DFT results

With PBEsol, we obtain for anatase TiO2 co-doped with 2 Y substituting for Ti and 2 interstitial H per 8 formula units (most stable configuration found, cell and ions fully relaxed, P1 symmetry, ideal anatase axes (a ≤ b), single-domain response at fixed strain, T = 0 K) (remark: the same calculation in r2SCAN+rVV10 missed its lab check; the anatase cell is partly reconstructed) a dielectric constant along a between fields of ±1 MV/cm of 53.5, a field-induced polarization along a at 1 MV/cm (stiffer sense) of 4.63 μC cm⁻², an energy-storage density W at E = 1 MV/cm (E ∥ a, stiffer sense) of 2.31 J/cm³, a ΔPa at E = 1 MV/cm (softer polarity) of 4.67 μC cm⁻² and an energy-storage density W at E = 1 MV/cm (E ∥ a, softer sense) of 2.33 J/cm³.

With PBEsol, we obtain for rutile TiO2 with 3 Ga for Ti and 1 interstitial Ga in 16 formula units (lowest arrangement found, stress-free, space group P1, the ideal rutile cell's axes a ≤ b, single domain at 0 K and fixed strain) (remark: the same calculation in r2SCAN+rVV10 missed its lab check; the rutile cell can't hold a distortion that may lower it; undoped rutile TiO2 comes out much too soft) a c-axis large-signal dielectric constant κ for a ±1 MV/cm field swing of 55.1, an induced polarization at 1 MV/cm in the stiffer direction along the c axis of 4.72 μC cm⁻², a Wst at 1 MV/cm (along c, stiffer sense) of 2.35 J/cm³, a field-induced polarization at 1 MV/cm along c (softer field polarity) of 4.85 μC cm⁻² and a U_stored (E = 1 MV/cm, E ∥ c, softer polarity) of 2.43 J/cm³.

Calculations on a rutile TiO2 supercell (8 formula units) with 2 Y and 1 Mo substituting for Ti atoms (T = 0 K, single domain, strain fixed at the zero-stress geometry, most favorable configuration found, SG Imm2, ideal rutile cell axes, a ≤ b) with r²SCAN+rVV10 with PBEsol's Born charges and ε∞ (remark: this method missed its lab check; the cell is polar, so this may be a frozen ferroelectric's response; undoped rutile TiO2 comes out much too soft) yield a secant permittivity along b between ±1 MV/cm of 40.3, an induced polarization along b at 1 MV/cm (stiffer sense) of 3.45 μC cm⁻², an energy stored per unit volume in a 1 MV/cm field along the stiffer of the ±b directions of 1.70 J/cm³, an induced polarization ΔP at E = 1 MV/cm in the more polarizable sense of b of 3.50 μC cm⁻² and a charged energy density for a b-axis field of 1 MV/cm with the dielectrically softer polarity of 1.74 J/cm³.

Calculations on perovskite-structured CaZrO3 (monodomain Pnma crystal, T = 0 K, strain clamped at the stress-free state, pseudocubic axes with a ≤ b ≤ c) with PBEsol (remark: not checked against measurements) yield a dielectric constant along a between fields of ±1 MV/cm of 56.1, a Pa(1 MV/cm) − Pa(0) of 4.88 μC cm⁻² and a dielectric energy density under a field of 1 MV/cm applied along a of 2.41 J/cm³.

With PBEsol, we obtain for perovskite-structured SrTiO3 ((111) film at +1% biaxial strain, space group P1, pseudocubic axes a ≤ b ≤ c, single domain at 0 K and fixed strain) (remark: the same calculation in r2SCAN+rVV10 missed its lab check; functionals disagree on how polar it is; seems to include a switch that may be irreversible; the cell is polar, so this may be a frozen ferroelectric's response; omits the quantum motion that keeps real SrTiO3 non-polar) an effective dielectric constant perpendicular to the film plane over a ±1 MV/cm field range of 375, an out-of-plane induced polarization at 1 MV/cm (stiffer sense) of 26.52 μC cm⁻² and an energy stored per unit volume at a through-thickness field of 1 MV/cm of the stiffer polarity of 5.01 J/cm³.

Calculations on Ruddlesden-Popper Ca4Sn3O10 (stress-free, space group P21/c, the ideal Ruddlesden-Popper cell's axes a ≤ b, single domain at 0 K and fixed strain) with r²SCAN+rVV10 with PBEsol's Born charges and ε∞ (remark: not checked against measurements; the Ruddlesden-Popper cell can't hold tilts that may lower it) yield a c-axis large-signal dielectric constant κ for a ±1 MV/cm field swing of 14.6, an induced polarization along c at 1 MV/cm of 1.21 μC cm⁻² and an energy stored per unit volume in a 1 MV/cm field parallel to c of 0.60 J/cm³.

Calculations on a SrHfO3-based perovskite alloy with 1 Nb on the Hf sublattice and 1 N on the O sublattice per 8 formula units (lowest-energy configuration found, zero stress, space group P1, pseudocubic axes a ≤ b ≤ c, single-domain response at 0 K and constant strain) with PBEsol (remark: not checked against measurements; the cell is polar, so this may be a frozen ferroelectric's response) yield a dielectric constant along a between fields of ±1 MV/cm of 36.2, a field-induced polarization along a at 1 MV/cm (stiffer sense) of 3.11 μC cm⁻², an energy-storage density W at E = 1 MV/cm (E ∥ a, stiffer sense) of 1.55 J/cm³, a ΔPa at E = 1 MV/cm (softer polarity) of 3.12 μC cm⁻² and an energy-storage density W at E = 1 MV/cm (E ∥ a, softer sense) of 1.56 J/cm³.

With LDA, we obtain for a perovskite SrTiO3 supercell of 4 formula units with 1 Ti replaced by W and 1 Sr removed (lowest-energy configuration found, zero stress, space group P1, pseudocubic axes a ≤ b ≤ c, single-domain response at 0 K and constant strain) (remark: the same calculation in r2SCAN+rVV10 missed its lab check; the cell is polar, so this may be a frozen ferroelectric's response; omits the quantum motion that keeps real SrTiO3 non-polar) a dielectric constant along a between fields of ±1 MV/cm of 147, a field-induced polarization along a at 1 MV/cm (stiffer sense) of 12.10 μC cm⁻², an energy-storage density W at E = 1 MV/cm (E ∥ a, stiffer sense) of 5.34 J/cm³, a ΔPa at E = 1 MV/cm (softer polarity) of 13.82 μC cm⁻² and an energy-storage density W at E = 1 MV/cm (E ∥ a, softer sense) of 6.05 J/cm³.